## rutile-type iron difluoride
GW (G0W0@r2SCAN) results
calculated band gap E_g: 4.08 eV

## In₂GaAlTe₄ (space group C2)
r2SCAN+rVV10 results
In 5s orbital occupancy per atom: 1.8
occupied In 5s band center relative to the valence band maximum: -3.63 eV
In 5p orbital occupancy per atom: 1.2
Ga 4s orbital occupancy per atom: 1.2
occupied Ga 4s band center relative to the valence band maximum: -7.20 eV
Ga 4p orbital occupancy per atom: 1.9

## Hf4Mn3Ni (space group P2/m)
DFT (r2SCAN) results
formation energy per atom: -0.10 eV/atom

## CsTl₂PuBr₆ (space group P2₁/c)
r2SCAN+U results
V/N: 40.5 Å^3/atom

## Ta₂PtS₅ (space group Cmcm)
r2SCAN+rVV10 results
mean Bader charge on platinum atoms: -0.28 e
mean Bader charge on tantalum atoms: 2.08 e
mean Bader charge on sulfur atoms: -0.78 e

## HfAl₇ (space group Fm3̄m)
DFT (r2SCAN) results
ħω_p: 6.55 eV
rms electron group velocity at E_F: 7.78 ×10⁵ m/s
figure of merit ρ_0λ: 9.65 ×10⁻¹⁶ Ω m²

## Ti₂CuZn (space group P4/mmm)
DFT (r2SCAN) results
nearest-neighbour bond length d(Ti–Cu): 2.64 Å
nearest-neighbour bond length d(Ti–Zn): 2.74 Å

## Li₅H₄F (space group R3̄m)
DFT (r2SCAN) results
nearest-neighbour bond length d(Li–F): 2.00 Å
nearest-neighbour bond length d(Li–H): 2.00 Å